First-principles data

r2SCAN+rVV10 predicts that the reaction O-H* + O-La(C5H5)2* → (O)2La(C5H5)* + CpH (later ligand exchange; following O-H* + LaCp3 → O-La(C5H5)2* + CpH; the grafted La is bonded to one O and two OH of the surface) on hydroxylated hexagonal La2O3(0001), with 10.0 OH per nm² (1.20 nm² cell) (remark: this method missed its lab check on barriers) has an activation barrier of 1.08 eV, a reverse barrier height with respect to the products in their adsorbed state of 0.03 eV and an overall reaction barrier, maximum energy rise from any state to a subsequent state, including product desorption of 1.81 eV.
DD-RSH-CAM predicts that a K_Mo center in 2H-MoSe2 (remark: not converged with the cell's size; a charge may not be stable) has a charge-state transition level (+1/0) referenced to the VBM of 0.07 eV and a charge-state transition level (+1/0) under the CBM of 1.31 eV.
r²SCAN predicts that a free-standing 0.98 nm thick (0001) film of Ta2N (space group P-3m1) (6 atomic layers, both faces Ta-terminated and cut 1.26 Å above the next N layer, 300 K, current along [11-20]) (remark: not checked against measurements) has a conductance per unit width in the ballistic limit of 7.42 G₀/nm, an area-normalized ballistic conductance of 0.587 ×10¹⁵ S/m², a ballistic conductance per unit area relative to bulk of 0.835 and a σ/σ_bulk (same constant τ) of 0.656.
harmonic transition-state theory on RPBE//rev-vdW-DF2 gives the CH2NH* fragmentation step giving CH2* + NH* on a RuAl(110) slab with an Al/Ru mixed termination a decadic logarithm of the forward rate coefficient in s⁻¹ at 200 °C of 1.2, a decadic logarithm of the forward rate coefficient in s⁻¹ at 300 °C of 3.4, a decadic logarithm of the forward rate coefficient in s⁻¹ at 400 °C of 4.9, a log10 of the backward rate constant in site⁻¹ s⁻¹ at 300 °C and unit coverages of -0.6 and a log10 of the reactive sticking coefficient at 300 °C of -5.4.
HISS + transition-state theory with r2SCAN prefactors gives hydrogen interstitial in low-density a-InGaZnO4 with a density of 4.75 g cm⁻³ (168-atom sample no. 3) (remark: a learned potential made the glass; the activation energy is too high, to judge by measurements) a log₁₀ D_eff (cm² s⁻¹) at 100 °C, accounting for trapping in charge state -1, with the Fermi level at the conduction-band minimum of -24.8, a log₁₀ D_eff (cm² s⁻¹) at 200 °C, accounting for trapping in charge state -1, with the Fermi level at the conduction-band minimum of -19.9, a log₁₀ D_eff (cm² s⁻¹) at 300 °C, accounting for trapping in charge state -1, with the Fermi level at the conduction-band minimum of -16.7 and a log₁₀ D_eff (cm² s⁻¹) at 400 °C, accounting for trapping in charge state -1, with the Fermi level at the conduction-band minimum of -14.5.
PBEsol on HSE06 geometries predicts that the Zr_Ga–Be_Ga pair in monoclinic Ga2O3 (charge +1, spin 1/2, on the Ga site with 4 O at a mean 1.84 Å and the Ga site with 6 O at a mean 2.00 Å, about C1 symmetry, nucleus: O with 1 Be at 1.87 Å and 2 Ga at 2.11 Å, with the most spin) has an isotropic ¹⁷O HFCC of -26.9 MHz, a ¹⁷O anisotropic HFCC A_aniso (A∥ = A_iso + 2A_aniso) of -96.0 MHz, a ¹⁷O C_Q of -8.63 MHz and a site spin magnetisation (Voronoi-cell integration) of 0.664 electrons.
rev-vdW-DF2//r2SCAN+rVV10 predicts that the reaction OH(surface) + 1/2 F2(g) → F(surface) + 1/2 O2(g) + 1/2 H2(g) on Si(111) (top Si atoms each bonded to one OH) after replacing 5.2 OH/nm² with F (1.15 nm² cell) (remark: r2SCAN+rVV10 missed its lab check on metals) has a coverage-averaged reaction energy, 0 → this coverage of -0.58 eV.
HSE gives N on the O site near the interface of SiO2 on Si3N4 (0.3 Å into the amorphous Si3N4 from interface 2, at a site bonded to 2 Si) (remark: one site in one model; this method missed its lab check) an isotropic hyperfine coupling constant A_iso of the 14N nucleus with the most spin density, charge state 0 of 28.1 MHz.
r²SCAN predicts that a single Mg interstitial in a-C:H with 36% H content (charge +2, Fermi level at mid-gap, mean over cells' lowest sites) (remark: not checked against measurements; the glass is a bond-switching model; charge or spin leaves the guest in some cells) has a heat of solution relative to bulk Mg of 3.25 eV and a solution energy relative to a free magnesium atom of 1.54 eV.
r2SCAN on HSE06 geometries predicts that the Ge_Al–Be_Al pair in wurtzite AlN (space group P6_3mc) (charge +1, spin 1/2, about C1 symmetry, nucleus: N with 3 Al at 1.88 to 1.89 Å, with the most spin) has a ¹⁴N NQCC of 5.40 MHz and a site spin magnetisation (Voronoi-cell integration) of 0.725 electrons.
LC-ωPBE predicts that a near-interface Si dangling bond backed by three Si, SiO2 on Si(001), model 3 (0.8 Å into the Si from interface 2, total charge 0, reaction: Si• + HF → Si-F + H) (remark: one path at one site in one model; not checked against measurements) has a reaction energy from isolated reactants to isolated products of 0.29 eV.
HSE06 on r2SCAN geometries gives gold on the germanium site at the undissociated screw dislocation in Ge (space group Fd-3m) (Burgers vector 1/2⟨110⟩, line along ⟨110⟩, core structure: glide set, reconstructed with a double period, one defect per 16.1 Å of line) (remark: the same calculation in r2SCAN missed its lab check in Si; an electronic state is unsure) a binding energy to the dislocation in charge state -1 (positive = attractive) of 1.53 eV and a binding energy to the dislocation in charge state 0 (positive = attractive) of 1.51 eV.